Simulation summary

At the Boltzmann equation in the hybrid HSE06 level, delafossite CuRhO2 [R-3m] (temperature: 300) shows an average lattice thermal conductivity at 300 K (HSE06) of 112.4 W/m·K, a HSE06-BTE phonon thermal conductivity at 300 K, minimised over all directions of 101.82 W/m·K, a max-to-min anisotropy ratio of the phonon thermal conductivity at 300 K from HSE06 BTE calculations of 1.16, an avg. phonon linewidth/frequency (300 K, BTE, HSE06) of 0.30 % and a κ_C/(κ_P + κ_C) at 300 K (phonon BTE, HSE06) of 0.00 %.
At the Boltzmann equation in the hybrid HSE06 level, Cu3FeTa3O12 [R-3] (temperature: 300) (remark: without scattering by spins) shows an average lattice thermal conductivity at 300 K (HSE06) of 8.65 W/m·K, a HSE06-BTE phonon thermal conductivity at 300 K, minimised over all directions of 8.18 W/m·K and a max-to-min anisotropy ratio of the phonon thermal conductivity at 300 K from HSE06 BTE calculations of 1.17.
At the Boltzmann equation in the hybrid HSE06 level, CsGaOCl2 [Pbcm] (temperature: 300) shows an average lattice thermal conductivity at 300 K (HSE06) of 0.60 W/m·K, a HSE06-BTE phonon thermal conductivity at 300 K, minimised over all directions of 0.29 W/m·K, a max-to-min anisotropy ratio of the phonon thermal conductivity at 300 K from HSE06 BTE calculations of 4.17, an avg. phonon linewidth/frequency (300 K, BTE, HSE06) of 7.00 % and a κ_C/(κ_P + κ_C) at 300 K (phonon BTE, HSE06) of 24.37 %.
At the Boltzmann equation in the hybrid HSE06 level, CsCuO [I4/mmm] (temperature: 300) shows an average lattice thermal conductivity at 300 K (HSE06) of 0.87 W/m·K, a HSE06-BTE phonon thermal conductivity at 300 K, minimised over all directions of 0.86 W/m·K, a max-to-min anisotropy ratio of the phonon thermal conductivity at 300 K from HSE06 BTE calculations of 1.02, an avg. phonon linewidth/frequency (300 K, BTE, HSE06) of 4.55 % and a κ_C/(κ_P + κ_C) at 300 K (phonon BTE, HSE06) of 17.26 %.